Calculated properties

According to PBE, alpha-Fe has a C11 of 262.1 GPa, a C12 of 143.3 GPa and a C44 of 93.30 GPa. In the lab, it shows a C11 of 241 GPa (α, 298 K), a C12 of 136 GPa (bcc, single crystal, 298 K) and a C44 of 116.5 GPa (single crystal, 298 K, adiabatic).
According to PBE, SiO2 (space group P6222) (-2% biaxial strain in the (0001) plane) has an elastic strain energy of 5.333 meV/atom and a mean in-plane stress (negative in compression) of -2.868 GPa.